DFT results

According to r2SCAN+U, ZnMn$_3$O$_6$ in No. 146 has a net moment of 0.00 μB/atom.
According to r2SCAN+rVV10, Na3TlBr4 in Pmmm has a net moment of 0.00 μB/atom.
At the r²SCAN level, LiTcRu$_2$Si$_2$ in No. 139 shows a net moment of 0.17 μB/atom.
At the r²SCAN level, K$_2$UReO$_6$ in No. 225 shows a net moment of 0.30 μB/atom.
At the r²SCAN level, ScPt in Pnma shows a net moment of 0.00 μB/atom.
At the r2SCAN+D4 level, As3SeCl in P31m shows a net moment of 0.00 μB/atom.
According to r²SCAN, NiMnTiO$_4$ in No. 74 has a net moment of 0.43 μB/atom.
At the r²SCAN level, barite-type BaSeO$_4$ shows a net moment of 0.00 μB/atom.
At the r2SCAN+rVV10 level, FeTaO$_4$ in No. 13 shows a net moment of 0.00 μB/atom.
At the GGA-PBEsol level, NaGeO(AsO4) in C2/c shows a net moment of 0.00 μB/atom.
At the r²SCAN level, GdYF$_6$ in No. 26 (remark: the magnetic order is undecided) shows a net moment of 0.88 μB/atom.
At the r²SCAN level, HfWB$_4$ in No. 71 shows a net moment of 0.00 μB/atom.